{"formula": "Ag2PbIrCl8", "sg": "P2/m", "xc": "hybrid DFT (HSE06)", "computed band gap [eV]": 0.00}
{"formula": "MnTi4(PO4)6", "sg": "R-3", "xc": "hybrid DFT (HSE06)", "computed band gap [eV]": 4.11}
{"formula": "W4MoO12", "sg": "P1", "xc": "r2SCAN+U", "computed band gap [eV]": 0.51}
{"formula": "haydeeite (Cu3Mg(OH)6Cl2)", "xc": "hybrid DFT (HSE06)", "computed band gap [eV]": 3.81}
{"formula": "CaAg6F8", "sg": "R-3", "xc": "hybrid DFT (HSE06)", "computed band gap [eV]": 2.47}
{"formula": "Ir2NbAl", "sg": "P4/mmm", "xc": "DFT (r2SCAN)", "computed band gap [eV]": 0.00}
{"formula": "Li2CaRuF8", "sg": "Cmmm", "xc": "hybrid DFT (HSE06)", "computed band gap [eV]": 2.99}
{"formula": "Rb2AgBrF3", "sg": "Amm2", "xc": "hybrid DFT (HSE06)", "computed band gap [eV]": 1.80}
{"formula": "AuHf3N2", "sg": "P63/mmc", "xc": "hybrid DFT (HSE06)", "computed band gap [eV]": 0.00}
{"formula": "K2NaHgCl5", "sg": "Cmc21", "xc": "r2SCAN+rVV10", "computed band gap [eV]": 2.85}
{"formula": "Gd(NO3)3·6H2O", "sg": "P-1", "xc": "r2SCAN+rVV10", "computed band gap [eV]": 3.88}
{"formula": "KNaS", "sg": "Pnma", "xc": "hybrid DFT (HSE06)", "computed band gap [eV]": 3.62}